{"formula": "Rb₅Cl₄I", "sg": "I4/mmm", "xc": "WC", "theoretical band gap [eV]": 4.18}
{"formula": "MgCdZnTe₃", "case": "(010) thin film, about 9 Å thick (on the ordered crystal's own axes), with Se for the outermost Te", "xc": "HISS", "theoretical band gap [eV]": 2.84}
{"formula": "BaNiSn2", "sg": "R-3m", "case": "(11-20) surface, 8.7 Å film", "xc": "PBEsol", "theoretical band gap [eV]": 0.00}
{"formula": "Y₅AuCu₄", "sg": "P4/mmm", "xc": "HSEsol", "theoretical band gap [eV]": 0.00}
{"formula": "strontium dioxide(010) surface", "sg": "C2/c", "case": "5.7 Å film", "xc": "HSE06", "theoretical band gap [eV]": 2.47}
{"formula": "La2H4BrCl", "sg": "P2/m", "xc": "HSE06+D3", "theoretical band gap [eV]": 3.18}
{"formula": "anti-CdI2-type CTa₂(112̄0) surface", "case": "6.2 Å film", "xc": "r²SCAN", "theoretical band gap [eV]": 0.00, "observed": "bulk CTa2 (P-3m1): band gap = 0 eV (a metal, no gap)"}
{"formula": "AcZn₂VN₄(100) surface", "sg": "I4̄2m", "case": "8.0 Å film", "xc": "HSE06", "theoretical band gap [eV]": 1.40}
{"formula": "AuIn(101̄0) surface", "sg": "P6₃/mmc", "case": "14.9 Å film", "xc": "LDA", "theoretical band gap [eV]": 0.00, "observed": "bulk AuIn (phase not stated): band gap = 0 eV (a metal, no gap)"}
{"formula": "Sr₂Pt₄Si₃(100) surface", "sg": "I4̄m2", "case": "4.1 Å film", "xc": "r²SCAN", "theoretical band gap [eV]": 0.00}
{"formula": "Nb₅Ru₆Pt(001) surface", "sg": "Immm", "case": "6.3 Å film", "xc": "HISS", "theoretical band gap [eV]": 0.00}
{"formula": "lithium cadmium borate(001) surface", "sg": "P1̄", "case": "16.5 Å film", "xc": "HISS+SOC", "theoretical band gap [eV]": 5.16}
{"formula": "In₆BiSb₂Se₃", "sg": "C2/m", "xc": "HSE06", "theoretical band gap [eV]": 0.00}
{"formula": "FeP", "sg": "C2/m", "xc": "HSE06", "theoretical band gap [eV]": 0.00}
{"formula": "Sc₆Au₅Ga(010) surface", "sg": "Cmmm", "case": "14.3 Å film", "xc": "PBEsol", "theoretical band gap [eV]": 0.00}
{"formula": "RuCu5", "sg": "Pm", "xc": "PBEsol", "theoretical band gap [eV]": 0.00}